DFT results

Compound; Case; Functional; Remark; Bader charge on S at the site of attack [e]; Partial charge (Bader) on the leaving S [e]; Bader charge of the molecule-derived Br [e]; Transferred-H Bader charge [e]
amorphous-phase GeS2; reaction S-S + HBr → S-Br + H-S of one molecule with one S-S bond, at one 2.06 Å bond picked for a low transition state, with the attacked S bonded to 1 S and 1 Ge, and the leaving S to 2 S at an angle of 107° to the bond, at the transition state; r2SCAN+rVV10; "a learned potential made the glass; the highest of 3 saddles; a higher saddle may lie on the way"; -0.26; 0.22; -0.55; 0.17